Computed values

compound & symmetry & case & theory & remark & result \\
\hline
Ga6N5As & P3m1 & Sn substituting for Ga (site 2 of 6), 5.56% Sn & DFT (LDA) & - & density of states within about 0.4 eV of the Fermi level 0.105 states/eV per atom \\
monoclinic ordered Hf0.125Ti0.875Si & Pm, #6 & - & DFT-PBEsol & - & density of states within about 0.4 eV of the Fermi level 0.407 states/eV per atom \\
hexagonal MoN2Zr & P-6m2, #187 & neutral molybdenum vacancy, periodic cell with 32 atoms & DFT (LDA) & - & density of states within about 0.4 eV of the Fermi level 0.426 states/eV per atom \\
tetragonal AgHf2Sb3 & P-4m2, #115 & neutral silver vacancy, periodic cell with 24 atoms & DFT-PBEsol & doubtful: the average over energy may be far from the value at the Fermi level itself, and can even change the other way & density of states within about 0.4 eV of the Fermi level 0.505 states/eV per atom \\
trigonal CdLi6Tl5 & P3m1, #156 & - & DFT-PBE & - & density of states within about 0.4 eV of the Fermi level 0.377 states/eV per atom \\
TiNi2Al & Fm-3m & - & DFT (r2SCAN) & - & density of states within about 0.4 eV of the Fermi level 0.749 states/eV per atom \\
FeCo3 & P4/mmm & Pt substituting for Co (next to 12 Co), 1 in 24 & DFT (r2SCAN) & - & density of states within about 0.4 eV of the Fermi level 0.746 states/eV per atom; spin polarisation near the Fermi level -66.53 %; net spin moment of the cell 64.96 μB; largest spin moment on one atom 2.917 μB \\
trigonal AsGa3PSb & P3m1, #156 & substitutional mercury on the gallium site (next to 1 As and 3 Sb), substituted fraction x = 1/12 & DFT (LDA) & - & density of states within about 0.4 eV of the Fermi level 0.099 states/eV per atom \\
monoclinic Ir3La & C2/m, #12 & - & DFT-PBEsol & - & density of states within about 0.4 eV of the Fermi level 0.864 states/eV per atom \\
trigonal ordered In1.5Al1.5N2P & P3m1, #156 & neutral antisite indium on the aluminum sublattice (next to 3 N and 1 P), periodic cell with 36 atoms & PBE+D3 & - & density of states within about 0.4 eV of the Fermi level 0.099 states/eV per atom \\
orthorhombic ordered TiSi0.75Ge0.25 & Fmmm, #69 & - & WC & - & density of states within about 0.4 eV of the Fermi level 0.629 states/eV per atom \\
cubic CHf4N3 & Pm-3m, #221 & neutral hafnium vacancy (next to 2 C and 4 N), periodic cell with 32 atoms & DFT (r2SCAN) & - & density of states within about 0.4 eV of the Fermi level 0.213 states/eV per atom \\
orthorhombic Ge2IrPt & Pmn21, #31 & (100) slab, 5.5 Å slab & DFT-PBE & - & density of states within about 0.4 eV of the Fermi level 0.455 states/eV per atom \\
HfAl4NbC6 & C2/m & - & DFT-PBE & - & density of states within about 0.4 eV of the Fermi level 0.496 states/eV per atom; energy of mixing from Hf5NbC6 and Al5NbC6 in the C2/m structure 78.04 meV/atom \\
tetragonal CaNiP2Zn & I-4m2, #119 & substitutional platinum on the nickel site, substituted fraction x = 1/5 & DFT-PBE & - & density of states within about 0.4 eV of the Fermi level 0.386 states/eV per atom \\
VN & Fm-3m & - & DFT (LDA) & - & density of states within about 0.4 eV of the Fermi level 0.773 states/eV per atom \\
TaPbS2 & P63/mmc & neutral Pb vacancy, 32-atom cell & LAK & doubtful & density of states within about 0.4 eV of the Fermi level 0.357 states/eV per atom \\
tetragonal B4Y & P4/mbm, #127 & - & DFT-PBE & - & density of states within about 0.4 eV of the Fermi level 0.113 states/eV per atom \\
hexagonal ordered W0.5Mo0.5N & P63/mmc, #194 & substitutional titanium on the molybdenum site, substituted fraction x = 1/8 & DFT-PBE & - & density of states within about 0.4 eV of the Fermi level 0.365 states/eV per atom \\
ScOs2 & P63/mmc & Zr substituting for Sc, 25% Zr & DFT (r2SCAN) & - & density of states within about 0.4 eV of the Fermi level 0.861 states/eV per atom \\
rhombohedral AlInNSb & R3m, #160 & neutral antisite aluminum on the antimony sublattice, periodic cell with 28 atoms & DFT (LDA) & doubtful & density of states within about 0.4 eV of the Fermi level 0.214 states/eV per atom \\
PtPd2NiSi4 & Pm & neutral Pd-on-Pt antisite (site 2 of 2), 32-atom cell & DFT-PBEsol & - & density of states within about 0.4 eV of the Fermi level 0.281 states/eV per atom \\
trigonal Au5CuSn6 & P-3m1, #164 & - & DFT (r2SCAN) & doubtful & density of states within about 0.4 eV of the Fermi level 0.308 states/eV per atom \\
tetragonal Cu4KSe3 & P4/mmm, #123 & substitutional cesium on the potassium site, substituted fraction x = 1/4 & AM05 & - & density of states within about 0.4 eV of the Fermi level 0.489 states/eV per atom \\
trigonal Br6MnNb & P-31m, #162 & substitutional sulfur on the bromine site, S doping level: 16.7% & vdW-DF-C09 & - & density of states within about 0.4 eV of the Fermi level 0.347 states/eV per atom; spin polarisation near the Fermi level 38.01 %; net spin moment of the cell 4.001 μB; largest spin moment on one atom 3.645 μB \\
rhombohedral Ca3La3Pb2 & R-3m, #166 & - & DFT (r2SCAN) & - & density of states within about 0.4 eV of the Fermi level 0.762 states/eV per atom; shear modulus (Hill average) 23.74 GPa; Young's modulus (Hill average) 57.86 GPa; elastic constant C11 73.12 GPa; elastic constant C12 23.25 GPa; elastic constant C13 12.73 GPa \\
tetragonal ordered Hf0.5Zr0.5GeS & P4mm, #99 & substitutional silicon on the germanium site, Si doping level: 25% & DFT (r2SCAN) & doubtful & density of states within about 0.4 eV of the Fermi level 0.191 states/eV per atom \\
alpha-SnO & P4/nmm & neutral Sn interstitial, 32-atom cell & r²SCAN+rVV10 & - & density of states within about 0.4 eV of the Fermi level 0.158 states/eV per atom \\
bct In & - & - & DFT (LDA) & - & density of states within about 0.4 eV of the Fermi level 0.442 states/eV per atom \\
Fe2Co3Ni3 & Fmmm & - & DFT (r2SCAN) & - & density of states within about 0.4 eV of the Fermi level 0.653 states/eV per atom; spin polarisation near the Fermi level -63.09 %; largest spin moment on one atom 2.980 μB \\
CSi3 & Cm & - & GFN1-xTB (tight binding) & - & density of states within about 0.4 eV of the Fermi level 0.097 states/eV per atom \\
Nb2Mo2Se6TeS & P3m1 & - & PBE+D3(BJ) & - & density of states within about 0.4 eV of the Fermi level 0.447 states/eV per atom \\